1. Cu in Fm3̄m: DFT-PBEsol density of states within about 0.2 eV of the Fermi level 0.299 states/eV per atom, mean Fermi velocity 10.85 10⁵ m/s, shear modulus (Hill average) 60.03 GPa, Young's modulus (Hill average) 160.9 GPa, elastic constant C11 209.0 GPa, elastic constant C12 147.6 GPa; vs experiment: shear modulus = 46 GPa (fcc), Young's modulus = 120 GPa (fcc), C11 = 169 GPa (fcc), C12 = 123.9 GPa (single crystal, 298 K)
2. PtAg₃ in Pm3̄m, (001)-plane biaxial strain: +2.25%, cell clamped out of plane: DFT-PBEsol density of states within about 0.2 eV of the Fermi level 0.332 states/eV per atom, mean Fermi velocity 8.559 10⁵ m/s, energy relative to the unstrained cell 14.95 meV/atom, mean in-plane stress, positive in tension 6.292 GPa
3. Fe in Im-3m, started as bcc: DFT (LDA) density of states within about 0.2 eV of the Fermi level 1.044 states/eV per atom, mean Fermi velocity 4.201 10⁵ m/s, shear modulus (Hill average) 118.8 GPa, Young's modulus (Hill average) 308.6 GPa, elastic constant C11 363.1 GPa, elastic constant C12 200.6 GPa; vs experiment: shear modulus = 81.6 GPa (bcc), Young's modulus = 200 GPa (bcc, average), C11 = 237 GPa (bcc, 250 K), C12 = 141 GPa (α, single crystal)
4. SnMoS₂Se₂ in P2/m: DFT (LDA) density of states within about 0.2 eV of the Fermi level 0.580 states/eV per atom
5. MnCoNi₂ in Pmmm, [010] axis strained uniaxially by -0.75%: DFT (LDA) density of states within about 0.2 eV of the Fermi level 1.420 states/eV per atom, mean Fermi velocity 1.916 10⁵ m/s, spin polarisation near the Fermi level 0.52 %, largest spin moment on one atom 2.686 μB
6. SrGeCO in P3m1: DFT-PBEsol density of states within about 0.2 eV of the Fermi level 0.933 states/eV per atom, mean Fermi velocity 2.057 10⁵ m/s
7. Hf₂GeSiSe₂ in P4̄m2, with the lattice vectors of Hf₂GeSiTe₂: DFT-PBE (remark: doubtful: it relaxed to a cell whose proportions differ from the given one's by over 8%) density of states within about 0.2 eV of the Fermi level 0.216 states/eV per atom
8. FeNiB2 in P21/m, -0.75% uniaxial strain along [100]: DFT-PBEsol density of states within about 0.2 eV of the Fermi level 0.394 states/eV per atom, energy relative to the unstrained cell 0.536 meV/atom, uniaxial stress, positive in tension -2.637 GPa
9. La₃Sc in Imm2, [010] axis strained uniaxially by +2.4%: DFT (LDA) (remark: doubtful: the average over energy may be far from the value at the Fermi level itself, and can even change the other way) density of states within about 0.2 eV of the Fermi level 1.829 states/eV per atom
10. RuPt in P4/mmm, -1.6% equibiaxial strain in (001): WC density of states within about 0.2 eV of the Fermi level 1.349 states/eV per atom, mean Fermi velocity 4.823 10⁵ m/s, mean in-plane stress, positive in tension -7.700 GPa
11. Si₂CGe in Pmn2₁: DFT-PBE density of states within about 0.2 eV of the Fermi level 0.173 states/eV per atom
12. Pt2Si in P-62m, +3.6% uniaxial strain along [0001], other dimensions held: DFT-PBE density of states within about 0.2 eV of the Fermi level 0.226 states/eV per atom, energy relative to the unstrained cell 11.72 meV/atom, uniaxial stress, positive in tension 7.387 GPa
13. Ti₄NbN₅ in R3̄m, under uniaxial strain of +1.6% in the [0001] direction, other dimensions fixed: WC density of states within about 0.2 eV of the Fermi level 0.425 states/eV per atom
14. BaSiSb₂ in P3m1: DFT-PBE density of states within about 0.2 eV of the Fermi level 0.868 states/eV per atom, mean Fermi velocity 3.385 10⁵ m/s
15. TaTiSi₄ in Amm2: DFT (r2SCAN) density of states within about 0.2 eV of the Fermi level 0.414 states/eV per atom
16. purple plague (AuAl₂) in Fm3̄m, P = 16 GPa: MS2 density of states within about 0.2 eV of the Fermi level 0.280 states/eV per atom, mean Fermi velocity 11.24 10⁵ m/s